Rb2Tl3InBr6 [C2/m] / hybrid DFT (HSE06) / calculated minimum direct band gap: 2.97 eV / calculated electronic band gap E$_{g}$ with SOC included: 2.81 eV / calculated lowest direct bandgap including spin-orbit interaction: 2.83 eV
SrLaAgTe$_{3}$ (strontium lanthanum silver telluride) [Cmcm, No. 63] / hybrid DFT (HSE06) / calculated minimum direct band gap: 1.84 eV / calculated electronic band gap E$_{g}$ with SOC included: 1.34 eV / calculated lowest direct bandgap including spin-orbit interaction: 1.65 eV
CuV3O8 [P-1] / hybrid DFT (HSE06) / calculated minimum direct band gap: 2.58 eV
K3AgGe4 [Pmmn] / hybrid DFT (HSE06) / calculated minimum direct band gap: 1.73 eV / calculated electronic band gap E$_{g}$ with SOC included: 1.30 eV
silicon dicarbodiimide (Si(CN$_{2}$)$_{2}$) [Pn-3m, No. 224] / DFT (r2SCAN) / calculated minimum direct band gap: 4.83 eV
Bi$_{2}$FeF$_{11}$ (bismuth iron fluoride) [Ibam, No. 72] / hybrid DFT (HSE06) / calculated minimum direct band gap: 0.28 eV
La$_{4}$CuNiO$_{8}$ (lanthanum copper nickel oxide) [C2/m, No. 12] / r2SCAN+U / calculated minimum direct band gap: 2.15 eV
calcium metaphosphate (CaP$_{2}$O$_{6}$) [Cc, No. 9] / hybrid DFT (HSE06) / calculated minimum direct band gap: 7.72 eV / calculated electronic band gap E$_{g}$ with SOC included: 7.69 eV
Hg$_{2}$CdTeSe$_{2}$ [Cmc2$_{1}$, No. 36] / hybrid DFT (HSE06) / calculated minimum direct band gap: 0.46 eV / calculated electronic band gap E$_{g}$ with SOC included: 0.29 eV / calculated lowest direct bandgap including spin-orbit interaction: 0.29 eV
kurnakovite (MgB$_{3}$O$_{3}$(OH)$_{5}$·5H$_{2}$O) / hybrid DFT (HSE06) / calculated minimum direct band gap: 7.24 eV / calculated electronic band gap E$_{g}$ with SOC included: 7.10 eV
K5AuPoO2 [P4/mmm] / hybrid DFT (HSE06) / calculated minimum direct band gap: 2.54 eV / calculated electronic band gap E$_{g}$ with SOC included: 1.74 eV / calculated lowest direct bandgap including spin-orbit interaction: 2.10 eV
InF$_{2}$ (indium fluoride) [C2/m, No. 12] / hybrid DFT (HSE06) / calculated minimum direct band gap: 3.45 eV / calculated electronic band gap E$_{g}$ with SOC included: 3.30 eV
PtIrO$_{4}$ (platinum iridium oxide) [I4$_{1}$md, No. 109] / DFT (r2SCAN) / calculated minimum direct band gap: 0.22 eV / calculated electronic band gap E$_{g}$ with SOC included: 0.00 eV
Fe$_{2}$ScO$_{2}$(BO$_{3}$) [Pbam, No. 55] / hybrid DFT (HSE06) / calculated minimum direct band gap: 2.84 eV
LiPbCeBr6 [P-31c] / hybrid DFT (HSE06) / calculated minimum direct band gap: 4.39 eV
Ra$_{2}$YbRuO$_{6}$ (radium ytterbium ruthenium oxide) [Fm-3m, No. 225] / hybrid DFT (HSE06) / calculated minimum direct band gap: 2.28 eV